We ran r2SCAN meta-GGA on a neutral Mn interstitial in Ba2PoMnO6 in Fm-3m (40-atom cell) (remark: not the ground state) and found that its largest displacement magnitude among host-lattice atoms is 0.490 Å. We ran r2SCAN meta-GGA on neutral O at an interstitial site in In7AlP8 in Fmm2, no. 42 (32-atom simulation cell) and found that its largest displacement magnitude among host-lattice atoms is 0.527 Å. When a neutral Ni-on-B antisite defect in HfNi2B2 in I4/mmm, no. 139 (25-atom simulation cell) is calculated with r2SCAN meta-GGA, the largest displacement magnitude among host-lattice atoms is 0.265 Å. When neutral interstitial Se in K2Y4Cu4Se9 in C2/m, no. 12 (38-atom simulation cell) is calculated with r2SCAN meta-GGA, the largest displacement magnitude among host-lattice atoms is 1.168 Å. When a neutral O interstitial in HfCo6As4 in P-6m2 (33-atom cell) is calculated with DFT (PBEsol), the largest displacement magnitude among host-lattice atoms is 0.659 Å. We ran r2SCAN meta-GGA on neutral O at an interstitial site in Ti6VMoC4 in R3m, no. 160 (24-atom simulation cell) and found that its largest displacement magnitude among host-lattice atoms is 0.045 Å. When neutral interstitial Mg in MgTlO6I in P312, no. 149 (27-atom simulation cell) is calculated with r2SCAN meta-GGA, the largest displacement magnitude among host-lattice atoms is 0.344 Å. We ran r2SCAN+rVV10 on a neutral O interstitial in TiSn2PtSe8 in P3m1 (36-atom cell) and found that its largest displacement magnitude among host-lattice atoms is 0.575 Å. We ran r2SCAN meta-GGA on a neutral H interstitial in Zn7Al in C2/m (32-atom cell) and found that its largest displacement magnitude among host-lattice atoms is 0.163 Å. When a neutral C interstitial in Am in I4/mmm (32-atom cell) is calculated with DFT (PBEsol), the largest displacement magnitude among host-lattice atoms is 0.154 Å. When a neutral Zr vacancy in ZrTiFe2 in P4/mmm (32-atom cell) is calculated with r2SCAN meta-GGA, the largest displacement magnitude among host-lattice atoms is 0.204 Å. We ran r2SCAN meta-GGA on neutral interstitial Cd in Cd7ZnS5Se3 in P3m1, no. 156 (48-atom simulation cell) and found that its largest displacement magnitude among host-lattice atoms is 0.191 Å.